Computed values

According to ωB97M-V/SMD//B3LYP-D4, the second transition state in the aqueous cleavage of the Si-O bond of Si(OSiH3)2F-OSiH3 (a cluster model of SiO2) by HF2⁻ with NH4⁺ (3 further explicit waters, etchant at 1 mol/L, its parts already together, associative path; at this point: Si-O breaks and H transfer) has a Si-O Wiberg bond order (bond to the leaving group) of 0.21, an IAO net charge q(Si) of the central atom of 2.00 e and an IAO charge on the leaving O of -0.88 e.

At the optB88-vdW//rev-vdW-DF2 level, tmeda adsorbed on Si-terminated CoSi2(111) precovered with 16.1 Si per nm² (1.12 nm² cell, tmeda: tetramethylethylenediamine) (remark: the same calculation in rev-vdW-DF2 missed its lab check on clean surfaces) shows an adsorption energy (negative values indicate binding) of -1.21 eV and a change in adsorbate binding energy from the clean surface (positive = weakened, negative = strengthened) of 0.49 eV.

At the r²SCAN level, a Ga atom (bonded to 4 O at 1.84 to 1.88 Å) (the lower in coupling of 2 such) in amorphous In-Ga mixed oxide with a molar In-to-Ga ratio of 1:5 (undefected host, quenched structure no. 1) (remark: such values missed their lab check; a learned potential made the glass) shows a ⁷¹Ga NMR quadrupolar coupling parameter C_Q of 13.1 MHz and a η (EFG) of 0.52.

According to ωB97M-V/SMD//B3LYP-D4, aqueous SiH(OH)-SiH2 in the ring SiH(OH)(SiH2)3 (bond at the dash intact, prior to any attack) has a Wiberg bond index of the Si–Si bond to the leaving group of 0.94, an IAO net charge q(Si) of the central atom of 0.72 e, an IAO charge on the leaving Si of 0.16 e, an E(HOMO) of -8.789 eV and an E_LUMO (possibly a diffuse state) of 0.401 eV.

According to HISS, zinc at the silicon position (Zn_Si) in α-quartz SiO2 (total magnetic moment 1 μB for q = +1 and 0 μB for q = 0, metastable configuration at q = +1) (remark: it has rearranged away from the named sites; the same atoms are lower as another defect; one vibration describes it poorly; the carrier changes its orbital on the way; from an extrapolated curve; such barriers missed their lab check, and real ones can be far lower) has a classical barrier to hole trapping by the defect in charge state 0, from configuration-coordinate curves of 0.00 eV.

At the HSE06 on r²SCAN geometries level, a Zn atom (bonded to 4 O; 3.64 Å from the defect) at an O vacancy (charge +2; the missing O was bonded to 1 In and 2 Zn; nearest metals Zn at 2.2 Å, Zn at 2.3 Å, In at 2.4 Å, Zn at 3.1 Å and In at 3.1 Å) in amorphous In-Ga-Zn oxide (In:Ga:Zn = 2:1:3) (remark: such values missed their lab check; a learned potential made the glass) shows a C_Q(⁶⁷Zn) of 20.4 MHz.

At the r²SCAN+rVV10 level, polar orthorhombic (Pca21) Hf0.5Zr0.5O2 with Ce on 12.5% of the cation sites ((111) film at +2% biaxial strain, one quasi-random Hf14Zr14Ce4O64 cell) shows a crystal volume per cation-sublattice site of 35.31 Å^3, a mean polar displacement of the anions from their fluorite sites of 0.247 Å and an average in-plane stress (positive = tensile, negative = compressive) of 6.5 GPa.

At the r²SCAN+rVV10 level, an isolated slab with 8 metal-atom layers built from bulk P42/nmc ZrO2 in the (100) orientation (O exchanged for NH on both surfaces at 1 per 37 Å² each, indexed to lattice parameters 3.6, 3.6 and 5.2 Å) (remark: not checked against measurements; it may have no barrier to the lower form; only metastable) shows a Δd_1,2/d_bulk (cation layers counted from the surface, average of both surfaces) of -15.9 %, a Δd_2,3/d_bulk (cation layers counted from the surface, average of both surfaces) of 5.6 %, a Δd_3,4/d_bulk (cation layers counted from the surface, average of both surfaces) of -0.1 % and a Δd_4,5/d_bulk (cation layers counted from the surface, average of both surfaces) of -0.4 %.